Computed values

At the BLYP level, a neutral vacancy on the Ge sublattice (V_Ge) in TiGeO4 (#109) (48 atoms per supercell) (remark: doubtful: the moment doesn't fit the electron count, so bands are partly filled on this k-mesh) shows a M_tot per cell of 2.866 μ_B and a maximum spin magnetic moment on a single atom of 0.632 μ_B.

At the DFT (LDA) level, a neutral vacancy on the Cs sublattice (V_Cs) in Cs3PS3 (#160) (28 atoms per supercell) shows a M_tot per cell of 1 μ_B and a maximum spin magnetic moment on a single atom of 0.419 μ_B.

At the DFT-PBEsol level, Te replacing Br (Te_Br) in ScBi2S4Br (#12) (1/6 substitution) (remark: doubtful: it relaxed to a cell whose proportions differ from the given one's by over 8%) shows a M_tot per cell of 1 μ_B and a maximum spin magnetic moment on a single atom of 0.524 μ_B.

At the DFT-r2SCAN level, a neutral Lu vacancy in LuWO4Cl (P-1) (42-atom cell) shows a M_tot per cell of 1.001 μ_B and a maximum spin magnetic moment on a single atom of 0.423 μ_B.

At the DFT-r2SCAN level, Ir replacing Ge (Ir_Ge) (site 3 of 3) in triclinic CaGe2O5 (1/8 substitution) shows a M_tot per cell of 1 μ_B and a maximum spin magnetic moment on a single atom of 0.439 μ_B.

According to r2SCAN+D3(BJ), a neutral Cu interstitial (Cu_i) in PtS2O8 (#12) (33 atoms per supercell) has a M_tot per cell of 1 μ_B and a maximum spin magnetic moment on a single atom of 0.578 μ_B.

According to DFT (LDA), Hg replacing Al (Hg_Al) in TiAuAl (#216) (1/8 substitution) (remark: doubtful: the moment doesn't fit the electron count, so bands are partly filled on this k-mesh) has a M_tot per cell of 0.776 μ_B and a maximum spin magnetic moment on a single atom of 0.124 μ_B.

According to r2SCAN+D3(BJ), B replacing C (B_C) in CsAuC2 (#123) (1/32 substitution) has a M_tot per cell of 1 μ_B and a maximum spin magnetic moment on a single atom of 0.189 μ_B.

According to DFT (LDA), P replacing Se (P_Se) (site 2 of 3) in ordered In2S1.5Se1.5 (#8) (1/9 substitution) has a M_tot per cell of 0.966 μ_B and a maximum spin magnetic moment on a single atom of 0.610 μ_B.

According to SCAN+rVV10, a neutral vacancy on the C sublattice (V_C) (next to 2 Si and 2 Ti) in TiSiC2 (#115) (32 atoms per supercell) (remark: doubtful) has a M_tot per cell of 0.222 μ_B and a maximum spin magnetic moment on a single atom of 0.057 μ_B.

At the DFT-PBEsol level, a neutral vacancy on the Pb sublattice (V_Pb) (site 2 of 3) in Pb5SnSe6 (#164) (36 atoms per supercell) (remark: doubtful: the moment doesn't fit the electron count, so bands are partly filled on this k-mesh) shows a M_tot per cell of 1.683 μ_B and a maximum spin magnetic moment on a single atom of 0.071 μ_B.

According to DFT-PBEsol, a neutral vacancy on the Ir sublattice (V_Ir) (site 2 of 3) in K3Ir2O6 (#148) (44 atoms per supercell) has a M_tot per cell of 3 μ_B.

According to DFT (LDA), As replacing Te (As_Te) in ordered CdS0.625Se0.125Te0.25 (#25) (1/4 substitution) (remark: doubtful) has a M_tot per cell of 0.336 μ_B and a maximum spin magnetic moment on a single atom of 0.175 μ_B.

At the DFT-HSE06 level, Ge substituting for S in chalcopyrite CuGaS2 (I-42d) (1 in 16) (remark: doubtful) shows a M_tot per cell of 0.500 μ_B and a maximum spin magnetic moment on a single atom of 0.123 μ_B.

According to DFT-r2SCAN, Sb replacing Ca (Sb_Ca) in LiCa4B3N6 (#229) (Sb doping level: 12.5%) (remark: doubtful) has a M_tot per cell of 0.999 μ_B and a maximum spin magnetic moment on a single atom of 0.205 μ_B.

According to PBEsol+U, Fe replacing Li (Fe_Li) in α-Li2O (1/32 substitution) has a M_tot per cell of 3 μ_B and a maximum spin magnetic moment on a single atom of 2.747 μ_B.

According to DFT-PBEsol, a neutral Sn-on-Fe antisite (Sn_Fe) in FeCoSn4 (#97) (24 atoms per supercell) (remark: doubtful) has a M_tot per cell of 0.741 μ_B.

According to AM05, Zr replacing Sc (Zr_Sc) in Mg2ScTaO6 (#146) (1/4 substitution) has a M_tot per cell of 0.998 μ_B and a maximum spin magnetic moment on a single atom of 0.174 μ_B.

At the DFT-r2SCAN level, Pb substituting for Al (site 1 of 2) in Ga3AlP4 (P3m1) (1 in 6) (remark: doubtful) shows a M_tot per cell of 0.125 μ_B and a maximum spin magnetic moment on a single atom of 0.015 μ_B.

At the DFT (LDA) level, Bi substituting for Mn in H2MnSeO5 (C2/c) (1 in 4) (remark: not the ground state) shows a M_tot per cell of 16 μ_B and a maximum spin magnetic moment on a single atom of 4.773 μ_B.

According to BLYP, P replacing O (P_O) (site 2 of 4) in pseudolyonsite (Cu3V2O8) (1/16 substitution) (remark: not the ground state) has a M_tot per cell of 1.001 μ_B and a maximum spin magnetic moment on a single atom of 0.376 μ_B.

According to optB88-vdW, Na replacing Ca (Na_Ca) in Ca2Nb2O7 (#12) (1/6 substitution) has a M_tot per cell of 0.999 μ_B and a maximum spin magnetic moment on a single atom of 0.109 μ_B.

At the DFT-r2SCAN level, Ba substituting for Cs in CsTe (Pbam) (6.25% Ba) shows a M_tot per cell of 1 μ_B and a maximum spin magnetic moment on a single atom of 0.160 μ_B.

According to AM05, a Zn-for-B substitution (site 2 of 5) in Al2B5N7 (R3m, rhombohedral) (x_Zn = 5%) (remark: doubtful) has a M_tot per cell of 0.002 μ_B and a maximum spin magnetic moment on a single atom of 0.000 μ_B.